Simulation summary

PET-OMat-S (machine-learned potential) run on BiO2 in C2/c, -2.4% uniaxial strain along [100], other dimensions held finished: lowest optical phonon at the zone centre (negative if imaginary) = 52.97 cm⁻¹
DFT-HSE06 run on Mo2Sn3Sb in Fmm2 finished: lowest optical phonon at the zone centre (negative if imaginary) = 114.1 cm⁻¹
DFT-r2SCAN run on Al1 O6 Pb2 Ta1 in Fm-3m finished: lowest optical phonon at the zone centre (negative if imaginary) = 28.75 cm⁻¹
CHGNet 0.3.0+D3(BJ) (machine-learned potential) run on Br1 Cs2 F5 K1 Mo1 in I4mm, (001) biaxial strain, ε = -3% finished: lowest optical phonon at the zone centre (negative if imaginary) = 49.04 cm⁻¹